Simulation summary

When Ga substituting for B in Nb2RuB2 (P4/mnc) (1 in 16) is calculated with PET-OMat-S (machine-learned potential), the ΔE_sub is 1.95 eV.
When Sb replacing Mg (Sb(Mg)) in layered hexagonal MgMoN2 (1 in 8) is calculated with r²SCAN, the ΔE_sub is 7.83 eV.